First-principles data

detachment of C2H4 from surface-bound Rh(C2H4), with both C2H4 and Rh staying adsorbed, on Rh(100)
functional: harmonic transition-state theory on RPBE//rev-vdW-DF2
remark: an earlier saddle may be higher
log10(k_1/s⁻¹), forward step, T = 200 °C: 5.8
log10(k_1/s⁻¹), forward step, T = 300 °C: 6.9
log10(k_1/s⁻¹), forward step, T = 400 °C: 7.7
log10 of the reverse rate constant in s⁻¹ at 300 °C, per site at unit coverages: 9.9

SiH2I2* dissociation to SiH2I* + I* on the (111) face of Si-terminated CoSi2 carrying 1.8 PF3 per nm², A = 1.12 nm²
functional: harmonic transition-state theory on r2SCAN+rVV10//rev-vdW-DF2
remark: the same calculation in rev-vdW-DF2 missed its lab check on clean surfaces' barriers
log10(k_1/s⁻¹), forward step, T = 200 °C: 6.2
log10(k_1/s⁻¹), forward step, T = 300 °C: 7.3
log10(k_1/s⁻¹), forward step, T = 400 °C: 8.0
log10 of the reverse rate constant in s⁻¹ at 300 °C, per site at unit coverages: -5.1